Simulation summary

With HSE06-D3(BJ)//r²SCAN+rVV10 with a ωB97M-V cluster correction, we obtain for the etch step (*CH2)SiF3 + HF(g) + NH3(g) → *CH3 + NH3(g) + SiF4(g) (HF breaking the last Si-C back bond, with NH3 as the proton's relay) on α-cristobalite SiO₂(101) surface with 4.9 single silanols/nm² (cell area 1.63 nm²) (remark: not checked against measurements; a proton is already shared or passed in the adsorbed state) a co-adsorption energy of both molecules before reaction (negative if bound) of -1.49 eV.